First-principles data

Boltzmann transport with scattering in proportion to the density of states (r2SCAN's bands fitted to HSE06's, with spin-orbit coupling) gives Br8I6Zr7 (space group R3) (temperature: 900, bands: hse06) an undoped Seebeck coefficient at 900 K (scattering rate proportional to the DOS) of 352 μV/K.
HSE06, with r2SCAN's spin-orbit correction and a shift set by hand predicts that Ga5P3Se3 (space group Pmc21) (wavelength: 430, thickness: 400, diameter: 20, bias: 0.8, gap: HSE06, bands: semilocal, shift: 0.07) (remark: with an input set by hand) has a calculated photodiode band gap of 2.13 eV.
r2SCAN predicts that AlAs3MgSi (space group C2221) has a cell volume per atom of 23.2 Å3/atom.
r2SCAN predicts that cobalt nickel silicide (CoNi2Si6) (space group P-3m1) has a theoretical density of 5.01 g/cm3, an E_hull (compound itself excluded from the hull) of 6 meV atom⁻¹, an E_coh of 5.08 eV per atom and a Fermi-level density of states of 0.12 per eV per atom.
r2SCAN+rVV10 gives scandium indium tin selenide (Sc5InSn3Se12) (space group P3m1) a magnetization M of 0.00 μB/atom.
r2SCAN+U predicts that Cu3GeNbO11Ta2 (space group C2/c) has a theoretical density of 7.40 g/cm3 and an E_hull (compound itself excluded from the hull) of 22 meV atom⁻¹.
r2SCAN gives the ordered Ba0.5Ca0.5Ag2 (10-13) surface (space group P6/mmm) a surface energy of 0.66 J/m².
HSE06 predicts that layered perovskite lanthanum dititanate (space group P21) (temperature: 300) has a κ_ph at 300 K along the most thermally conductive direction, from the BTE at the HSE06 level of 2.30 W m-1 K-1, an average isotopically pure lattice thermal conductivity at 300 K (BTE, HSE06) of 1.78 W m-1 K-1, a fraction of the scattering of heat-carrying phonons arising from four-phonon (4ph) processes in an HSE06 Boltzmann transport calculation at 300 K of 12.6 %, a mean free path above which phonons carry half of the heat at 300 K (Boltzmann transport, HSE06) of 7.9 nm, a 300 K lattice thermal conductivity (LTC) along a from the Peierls–Boltzmann equation using HSE06 of 2.30 W m-1 K-1 and a phononic thermal conductivity κ_ph parallel to the crystallographic b axis at 300 K from the BTE at the HSE06 level of 1.98 W m-1 K-1.